Within r²SCAN-L, TaNbN2 (P3m1) is found to have a DOS near E$_{F}$ (about ±0.4 eV) of 0.193 states/eV per atom.
Ti$_{6}$N (P-31m) was studied in vdW-DF-cx, where its DOS near E$_{F}$ (about ±0.4 eV) equals 0.994 states/eV per atom.
Sn-site Zr in Cu$_{3}$Sn (P6$_{3}$/mmc) (1 in 6) was studied in SG4, where its DOS near E$_{F}$ (about ±0.4 eV) equals 0.326 states/eV per atom.
Within MGGAC, RuRh$_{5}$Al$_{6}$ (Immm) is found to have a DOS near E$_{F}$ (about ±0.4 eV) of 0.170 states/eV per atom.
Within GGA-PBEsol, neutral interstitial cesium in trigonal CsRbHgF6 (cesium rubidium mercury fluoride) (P3m1, #156) (27-atom cell) is found to have a DOS near E$_{F}$ (about ±0.4 eV) of 0.566 states/eV per atom.
A neutral Ga vacancy (5-fold site) in SrNiGa3 (I4mm) (25-atom cell) was studied in r²SCAN, where its DOS near E$_{F}$ (about ±0.4 eV) equals 0.498 states/eV per atom.
Au substituting for Sb in rhombohedral Sb (R-3m) (1.85% Au) was studied in GGA-PBEsol, where its DOS near E$_{F}$ (about ±0.4 eV) equals 0.306 states/eV per atom.
Pb substituting for Ga (5-fold site) in EuCuGa3 (I4mm) (1 in 15) was studied in r²SCAN (remark: not the ground state), where its DOS near E$_{F}$ (about ±0.4 eV) equals 1.246 states/eV per atom, its spin polarization around the Fermi energy equals 74.06 %, its total spin moment per cell equals 34.46 μ_B and its maximum local spin moment equals 6.812 μ_B.
Ge-site Pb in La$_{4}$GeAs$_{2}$ (I-42d) (1 in 4) was studied in HSE12, where its DOS near E$_{F}$ (about ±0.4 eV) equals 0.604 states/eV per atom.
Cr$_{5}$BSi$_{3}$ (P6$_{3}$/mcm) was studied in GGA-PBEsol, where its DOS near E$_{F}$ (about ±0.4 eV) equals 0.992 states/eV per atom, its spin polarization around the Fermi energy equals -1.79 % and its maximum local spin moment equals 0.358 μ_B.
A neutral H interstitial defect in PdAl$_{6}$Ge$_{2}$ (P31m) (27-atom cell) was studied in r²SCAN, where its DOS near E$_{F}$ (about ±0.4 eV) equals 0.264 states/eV per atom.
Within GGA-PBEsol, a neutral Zr vacancy (12-fold site) in Zr$_{4}$PdAg (P4/mmm) (24-atom cell) is found to have a DOS near E$_{F}$ (about ±0.4 eV) of 0.844 states/eV per atom.